{"compound": "Al1 Ga1 P2", "space_group": "R3m, No. 160", "system": "Hg substitutional on Al (site 2 of 2), 1 out of 8", "method": "PBEsol", "remark": "doubtful: the moment doesn't fit the electron count, so bands are partly filled on this k-mesh", "total magnetic moment per cell [μ_B]": 0.530, "largest local magnetic moment (spin contribution) [μ_B]": 0.057}
{"compound": "theta-aluminium oxide", "space_group": "C2/m, No. 12", "system": "(001) surface, 16.4 Å thick layer", "experiment": "Al2O3 (phase not stated): electron affinity = 1.92 eV", "method": "PBEsol", "EA [eV]": 3.78}